First-principles data

Task: estimate the r2SCAN result for GaV4C3 (P6_3/mmc, No. 194).
Answer: volume 10.3 Å³/atom

Q: What does GW (G0W0@r2SCAN) give for Cs4AsH (C2/c)?
A: The calculated VBM–CBM gap is 0.91 eV.

Task: estimate the the RPA on formation and cohesion (on r2SCAN's orbitals) result for Li2SbF5 (Cm).
Answer: RPA atomization energy per atom 3.89 eV/atom and formation energy in the random phase approximation -2.737 eV/atom

Task: estimate the r2SCAN result for the (010) surface plane of Ni4GeB (C2/c, No. 15) (without spin polarization).
Answer: E_surf 1.43 J m⁻²

Task: estimate the derived from diffusion Monte Carlo on cohesion (with LDA's fixed nodes) and from the RPA on formation and cohesion (on r2SCAN's orbitals) result for Ba2SrO3 (P-3m1).
Answer: RPA underestimate of E_coh 0.14 eV/atom

Q: What does r2SCAN give for the (001) surface plane of MoHfSi (Pnma, No. 62)?
A: The workfunction is 4.30 eV.

Q: What does r2SCAN+rVV10 give for Zn2MgS3 (Cmc2_1, No. 36)?
A: The G is 28 GPa and the modulus of elasticity is 75 GPa.

Task: estimate the diffusion Monte Carlo on cohesion (with LDA's fixed nodes, against r2SCAN) result for Ca2SrO3 (P-3m1, No. 164).
Answer: diffusion Monte Carlo correction to the cohesive energy -0.15 eV/atom